Simulation summary

- BiCaBaBr (#166): DD-r²SCANH calculated direct gap E$_{g}$,dir 3.018 eV
- rocksalt potassium bromide (#225), -1.5% uniaxial strain along [111]: GGA-PBEsol calculated direct gap E$_{g}$,dir 4.306 eV; vs lab value: unstrained KBr (rock salt, Fm-3m): band gap 7.4 eV (mostly low-temperature values)
- ordered TlBr$_{0.8}$I$_{0.2}$ (#12), +3% biaxial strain in the (001) plane: evGW0@PBEsol calculated direct gap E$_{g}$,dir 3.305 eV
- CCl$_{2}$F$_{3}$I (#64), +2.4% uniaxial strain along [001], other dimensions held: SOGGA11-X calculated direct gap E$_{g}$,dir 5.287 eV
- Sn$_{3}$SiS$_{4}$Se$_{4}$ (#10), +0.75% biaxial strain in the (100) plane: vdW-DF-cx calculated direct gap E$_{g}$,dir 1.031 eV
- TaLuN$_{2}$O (#99), at 10 GPa: HSE calculated direct gap E$_{g}$,dir 2.266 eV, orientationally averaged effective hole mass (harmonic average) 0.455 m_e, Voigt–Reuss–Hill shear modulus 52.31 GPa, Young's modulus (Voigt–Reuss–Hill average) 143.6 GPa, elastic stiffness coefficient c$_{11}$ 344.1 GPa, elastic stiffness coefficient c$_{12}$ 151.0 GPa
- Lu2Si2Se7 (C2/m): HSE calculated direct gap E$_{g}$,dir 1.977 eV
- Zn$_{3}$Hg$_{2}$MgCaS$_{7}$ (#8), at 1 GPa: HSE calculated direct gap E$_{g}$,dir 2.441 eV
- BiBr2I (C2/m): rev-vdW-DF2 calculated direct gap E$_{g}$,dir 2.376 eV
- NbTl$_{2}$O$_{3}$F (#107), -1.5% uniaxial strain along [100]: GGA-PBEsol calculated direct gap E$_{g}$,dir 2.450 eV
- TiIn$_{2}$F$_{6}$ (#12): RS-DDH calculated direct gap E$_{g}$,dir 2.820 eV, median optical transition energy 6.580 eV
- InAlMgSiO$_{6}$ (#146): PBE0 calculated direct gap E$_{g}$,dir 6.335 eV